Within r²SCAN+D3(BJ), Ga3 Ru2 in I4/mmm, tetragonal is found to have a density of states within about 0.2 eV of the Fermi energy of 0.376 states/eV per atom.
Pd2 Pt3 in P-3m1, trigonal (constrained to the Pt<sub>3</sub>Au<sub>2</sub> lattice) was studied in PBEsol+DMFT, where its largest long-lived d-shell local moment in the paramagnetic state equals 0.118 μB, its largest instantaneous d-electron local moment equals 0.745 μB and its effective mass enhancement equals 1.089.
Within r²SCAN0, Ag1 Cu1 In2 S1 Se1 Te2 in P1, triclinic is found to have a cell volume per atom of 27.9 A^3/atom.
Within PBEsol, Hf1 N1 Sc1 in P-6m2, hexagonal (remark: without LO-TO splitting) is found to have a top zone-centre optical mode of 574 cm-1.
Within LDA, Cl3 Cs2 K1 in P-3m1, trigonal is found to have a cell volume per atom of 34.7 A^3/atom.
Within LDA, N1 Si1 Ti2 in R-3m, rhombohedral is found to have a cell volume per atom of 12.0 A^3/atom.
Within r²SCAN, Be1 S5 Zn4 in I-4m2, tetragonal ((001) plane strained biaxially by -1.2%) is found to have a strain energy per atom of 1.822 meV per atom and an average in-plane stress (tensile positive) of -1.334 GPa.
Within AM05, C1 N1 Ta1 V1 in P6<sub>3</sub>mc, hexagonal is found to have a density of states within about 0.2 eV of the Fermi energy of 0.421 states/eV per atom.
Within PBEsol, ordered Mg<sub>0.75</sub>Zn<sub>0.25</sub>O in Cmmm, orthorhombic is found to have a frequency of the lowest Γ-point optical mode (negative values denote imaginary frequencies) of 156.4 cm-1, a direction-averaged lattice contribution to the thermal conductivity at 300 K of 18.18 W/mK and an average κ<sub>L</sub> at 300 K (isotopically pure) of 18.88 W/mK.
Within PBEsol, Al1 Hf1 Pd1 Pt1 in F-43m, cubic is found to have a cell volume per atom of 16.1 A^3/atom.
Within AM05, ordered Pb<sub>2</sub>CdSe<sub>1.5</sub>S<sub>0.5</sub>Te in Cm, monoclinic is found to have a calculated VBM–CBM gap of 0.30 eV.
Within rVV10, SiS in Cmc21 (+1% biaxial strain in the (010) plane) is found to have a calculated VBM–CBM gap of 0.00 eV.
Within PET-OMAD-S+D3(BJ) (machine-learned potential), Hg6 Mg1 Se5 Te2 in R3m, rhombohedral (-2.4% biaxial strain parallel to (0001), zero out-of-plane strain) (remark: without LO-TO splitting) is found to have a top zone-centre optical mode of 337 cm-1.
Within LDA, ordered In<sub>0.25</sub>Al<sub>0.75</sub>P<sub>0.75</sub>Sb<sub>0.25</sub> in P3m1, trigonal is found to have a polycrystalline transverse sound velocity of 3.152 km/s and a θ<sub>D</sub> from the mean sound velocity of 366.6 K.
Al6 Co1 La1 in P4/mmm, tetragonal was studied in PBEsol, where its compression modulus equals 92 GPa.
Within PBEsol+D3(BJ), Hg2 Te3 Zn1 in I2<sub>1</sub>2<sub>1</sub>2<sub>1</sub>, orthorhombic (remark: doubtful: it includes the strain energy of another functional's geometry) is found to have an energy relative to the composition-weighted average of ZnTe and HgTe in their P6422 forms of 9.165 meV per atom.
Ag1 Cs3 Mo1 O8 W1 in P3m1, trigonal (constrained to the Cs<sub>3</sub>NaMoWO<sub>8</sub> lattice) was studied in AM05, where its calculated E<sub>g</sub>^dir equals 3.668 eV.
Mn7S3Te4 in Imm2 was studied in r²SCAN+rVV10 (remark: not the ground state), where its maximum site-projected spin moment equals 4.604 μB.
Within PET-OMat-S (machine-learned potential), Ga2 Hf6 Ni1 in P-62m, hexagonal is found to have an elastic modulus C<sub>44</sub> of 71.00 GPa, a VRH Poisson's ratio of 0.308, a polycrystalline P-wave velocity of 3.877 km/s, a polycrystalline transverse sound velocity of 2.042 km/s and a θ<sub>D</sub> from the mean sound velocity of 253.2 K.
Cu2 Hf1 Zn1 in Fm-3m, cubic was studied in PET-OMAD-S (machine-learned potential) (remark: without LO-TO splitting), where its top zone-centre optical mode equals 194 cm-1.
Ca1 Pb1 S4 Sr2 in P2/m, monoclinic was studied in PET-OMAD-S (machine-learned potential), where its cell volume per atom equals 25.4 A^3/atom.
Within r²SCAN, Au2 Ga1 In1 Zn1 in P3m1, trigonal is found to have a cell volume per atom of 20.1 A^3/atom.
Within LDA, Al3 Cu1 Ni2 in Cmmm, orthorhombic (at a pressure of 20 GPa) is found to have a density of states within about 0.2 eV of the Fermi energy of 0.239 states/eV per atom.
Within r²SCAN, HgInAlTe4 in I-4 is found to have a ρ of 5.795 g/cc, an avg. NN distance r<sub>NN</sub> of 2.695 Å, an a-axis length of 6.374 Å, a unit-cell parameter c of 12.03 Å and a mean Hg-site bond distance (CN = 4) of 2.852 Å.